| formula | case | theory | remark | result |
|---|---|---|---|---|
| MoOCl4 adsorbed on Mo(321) precovered with 10.8 NH per nm² | 1.11 nm² cell | optB88-vdW//rev-vdW-DF2 | the same calculation in rev-vdW-DF2 missed its lab check on clean surfaces; the layer rearranges into a higher form than its reference, and a lower one may exist; a pose with a barely broken bond is lower; an adsorbed state may be short-lived; it may split as it lands | weakening of adsorption relative to the clean surface (positive if weaker) 2.95 eV |
| wurtzite ZnS with 33.3% Ca on the cation sublattice | stress-free, one quasi-random Zn32Ca16S48 cell, uniform polarization reversal through the layered hexagonal structure | r²SCAN+rVV10 | this method missed its lab check; real films switch at far lower fields | forward-switching intrinsic Ec, from the steepest gradient of the energy–polarization path 18.3 MV/cm; intrinsic switching field from the maximum slope of the energy path, backward 17.7 MV/cm |
| SiO2/Si(001) | Si atom (bonded to 1 H at 1.50 Å, 1 O at 1.73 Å and 3 Si at 2.35 to 2.53 Å; bonded to the added H; 0.6 Å into the Si from the interface) at a regular Si-Si bond with added H (charge -1; 0.3 Å into the amorphous SiO2 from the interface) in a stack | PBEsol ΔSCF on HSE06 geometries | atoms' shifts narrowly missed their lab check; one small model of the interface; the passivant doesn't stay bonded at the defect; the frozen core made Si's shifts 12% too large in test molecules | Si 2p core-level shift relative to the mean binding energy inside defect-free Si -0.09 eV; Si 2p initial-state shift with respect to the average binding energy in the interior of the silicon without the defect -0.44 eV; screening contribution to the Si 2p binding-energy shift with respect to the average inside the silicon without the defect 0.35 eV |
| clean (001) face of HfO2 in the monoclinic phase | surface Hf atom (bonded to 4 O, and to 2 Cl of the adsorbate; 0.8 Å below the adsorbate-free surface's top heavy atom) beside reacted TaCl5 (split into Cl4Ta (on Hf and O) and Cl (on Hf)), coverage 0.95 per nm² | r²SCAN ΔSCF on r²SCAN+rVV10 geometries | its lab check passed, but had no case like this; the surface is metastable, as it has a lower form; other products may be lower; less sure for a transition metal in a compound | Hf 4f7/2 binding energy shift relative to the substrate peak 0.24 eV; initial-state contribution to the Hf 4f7/2 core-level shift relative to the substrate peak 0.18 eV; final-state component of the Hf 4f7/2 CLS (referenced to the substrate line) 0.06 eV |
| an O vacancy near the interface of SiO2 on 4H-SiC(1-100) | 1.3 Å into the amorphous SiO2 from interface 1, at a site bonded to 2 Si | HSE | one site in one model; its rebonding leaves an atom further out short of a bond | net spin magnetic moment in charge state +2 0.00 μB; minimum silicon–silicon separation across the vacancy in the +2 charge state 4.03 Å |
| α-cristobalite SiO2(101) slab terminated with F at an areal density of 4.9 nm⁻² | etch step (*O)SiF3 + ClF3(g) → *OClF2 + SiF4(g) (ClF3 breaking the last Si-O back bond; once the site has reacted with 2 HF), 1.63 nm² cell | rev-vdW-DF2//r²SCAN+rVV10 | not checked against measurements; a better way to the gas may need less; other bonds change too | desorption energy of the gas-phase product 0.22 eV |
| ZnTe (F-43m) with I on 1.56% of the Te sites (2.8×10²⁰ cm⁻³) | periodic array of neutral dopants, at the undoped r2SCAN+rVV10 lattice, no spin-orbit coupling | LAK on r²SCAN geometries | not checked against measurements | folding-corrected band slope dE/dk at the Fermi surface relative to the undoped band's 0.98; spectral weight of the band crossing EF after unfolding 97 %; fraction of the band's weight on iodine at the Fermi surface 1.3 %; fraction of the band on the replaced host atom prior to doping, at the Fermi surface 0.7 % |
| bare CoSi2(111), ending in a Si-Co-Si trilayer | ordered monolayer of the phosphonic acid C4H11O3P (R-PO(OH)2 → RPO3H* + ½ H2, R = butyl), 4.1 molecules per nm², 2 per cell | rev-vdW-DF2 | a packing that reacted further is lower, so the layer may not last | number of gauche defects in the tails 0 per cell; average number of bonds to the surface 1.5 per molecule; average adsorbate–substrate bond length d(O–Si) 1.78 Å |
| low-density a-InGaZnO4 model with ρ = 5.24 g·cm⁻³ | O atom (neighbours Zn at 1.99 Å (which has 4 O), Zn at 2.09 Å (4 O), In at 2.16 Å (5 O), In at 2.26 Å (5 O)), defect-free, quenched sample 1, 1 eV broadening, energy scale calibrated to ZnO's measured peak | LAK with a full core hole on r²SCAN geometries | such values missed their lab check; a learned potential made the glass | leading-edge position of the O K-edge XAS at σ_abs = 0.25 Mb 531.57 eV; centroid energy of the O K-edge absorption spectrum between 528 and 548 eV 538.38 eV; X-ray absorption peak energy Ep (O K edge, 1st of 4 peaks) 534.4 eV; energy position of oxygen K-edge XANES peak 2 of 4 539.3 eV; hν at O K-edge XAS peak 3 of 4 543.7 eV; X-ray absorption peak energy Ep (O K edge, 4th of 4 peaks) 546.3 eV |
| aqueous [WO(H3SiO4)(OH)2(H2O)2] | distorted octahedral, doublet, ligand bound by 1 O, protonated at O ×3; ligand, in any protonation state: silicate | B3LYP-D4/C-PCM with no outer waters | - | largest harmonic wavenumber 3809 cm⁻¹ |
| bare InN(11-20) surface | reaction N2H4(g) → N2H3* + H* (dissociative adsorption; N2H3 goes to the In atom and H to the N atom) at two bonded surface atoms (bare In and bare N), 1.40 nm² cell | ωB97M-V//r²SCAN+rVV10 | not checked against measurements | binding energy before reaction (negative if bound) -1.98 eV; reaction energy with the separated reactants as the zero of energy, to the product -1.36 eV |
| non-crystalline GeS2 | one H2O molecule, at one cell's bottleneck, centred 2.58 Å from the nearest atom of the undisturbed glass, closest contact H to S 2.44 Å | PBE0-D3(BJ) on r²SCAN+rVV10 geometries | not checked against measurements; a learned potential made the glass; what the saddle joins is unconfirmed; the barrier is only a lower bound for its path; one of the path's saddles is unconfirmed, so the barrier may be too low; a lower path may be missing | Ea for permeation (highest transition state on the easiest route through the glass vs. the free gas) 0.21 eV; Ea for diffusion (highest transition state on the easiest route through the glass vs. the most stable site) 1.62 eV |